| Crystal | Method | Remark | Result |
|---|---|---|---|
| dissociation of adsorbed SiHBr3 into SiBr3* and H* on Si-terminated t-MoSi2(112) (tetragonal) | harmonic transition-state theory on rev-vdW-DF2 | this method missed its lab check on barriers | log10 of the forward rate constant in s⁻¹ (200 °C) 8.9; log10 of the forward rate constant in s⁻¹ (300 °C) 9.6; log10 of the forward rate constant in s⁻¹ (400 °C) 10.0; log10 of the backward rate constant in s⁻¹ (300 °C, per site at unit coverages) -1.8; log10 of the reaction probability per collision from the gas (300 °C) -3.2 |
| decomposition of adsorbed SiI2N(C(CH3)(NCH3))(CH3) to adsorbed SiIN(C(CH3)(NCH3))(CH3) and adsorbed I over the Ru/Si-terminated (110) surface of RuSi in the CsCl structure | harmonic transition-state theory on RPBE//rev-vdW-DF2 | the saddle has no imaginary mode on a rigid slab | log10 of the forward rate constant in s⁻¹ (200 °C) 8.7; log10 of the forward rate constant in s⁻¹ (300 °C) 9.3; log10 of the forward rate constant in s⁻¹ (400 °C) 9.8; log10 of the backward rate constant in s⁻¹ (300 °C, per site at unit coverages) 4.4 |
| the reaction Al(C2H5)2Cl* → Al(C2H5)2* + Cl* on Al/Co-terminated CoAl(110) | harmonic transition-state theory on optB88-vdW//rev-vdW-DF2 | the same calculation in rev-vdW-DF2 missed its lab check on barriers | log10 of the forward rate constant in s⁻¹ (200 °C) 12.3; log10 of the forward rate constant in s⁻¹ (300 °C) 12.4; log10 of the forward rate constant in s⁻¹ (400 °C) 12.5; log10 of the backward rate constant in s⁻¹ (300 °C, per site at unit coverages) 11.4; log10 of the reaction probability per collision from the gas (300 °C) 0.0 |
| the reaction AlH2* → AlH* + H* on Al-terminated θ-CuAl2(001) | harmonic transition-state theory on optB88-vdW//rev-vdW-DF2 | the same calculation in rev-vdW-DF2 missed its lab check on barriers; the saddle is mainly another motion than the bond's breaking | log10 of the forward rate constant in s⁻¹ (200 °C) 8.4; log10 of the forward rate constant in s⁻¹ (300 °C) 9.3; log10 of the forward rate constant in s⁻¹ (400 °C) 9.9; log10 of the backward rate constant in s⁻¹ (300 °C, per site at unit coverages) 10.0 |
| reaction TiCpCl* → Ti(Cp)* + Cl* on Si-terminated C54-TiSi2(111) | harmonic transition-state theory on RPBE//rev-vdW-DF2 | - | log10 of the forward rate constant in s⁻¹ (200 °C) 10.6; log10 of the forward rate constant in s⁻¹ (300 °C) 11.0; log10 of the forward rate constant in s⁻¹ (400 °C) 11.2; log10 of the backward rate constant in s⁻¹ (300 °C, per site at unit coverages) 7.8 |
| surface step CH2CHCHCH* + O* → CH2CHCCH* + OH* on the (10-15) face of ruthenium | harmonic transition-state theory on rev-vdW-DF2 | this method missed its lab check on barriers | log10 of the forward rate constant in s⁻¹ (200 °C, per site at unit coverages) -2.4; log10 of the forward rate constant in s⁻¹ (300 °C, per site at unit coverages) 0.3; log10 of the forward rate constant in s⁻¹ (400 °C, per site at unit coverages) 2.2; log10 of the backward rate constant in s⁻¹ (300 °C, per site at unit coverages) -0.3 |
| the reaction cyclo[CCCHCHCHCHCHCH]* → CHCHCHCHCCCHCH* on Si-terminated IrSi(011) (axes b < a < c) | harmonic transition-state theory on RPBE//rev-vdW-DF2 | - | log10 of the forward rate constant in s⁻¹ (200 °C) 2.8; log10 of the forward rate constant in s⁻¹ (300 °C) 4.7; log10 of the forward rate constant in s⁻¹ (400 °C) 6.1; log10 of the backward rate constant in s⁻¹ (300 °C) -0.9 |
| loss of one H atom from adsorbed NH2NH to the Mo(111) surface, leaving NH2N* and H* | harmonic transition-state theory on rev-vdW-DF2 | this method missed its lab check on barriers | log10 of the forward rate constant in s⁻¹ (200 °C) 3.7; log10 of the forward rate constant in s⁻¹ (300 °C) 5.4; log10 of the forward rate constant in s⁻¹ (400 °C) 6.5; log10 of the backward rate constant in s⁻¹ (300 °C, per site at unit coverages) 1.2 |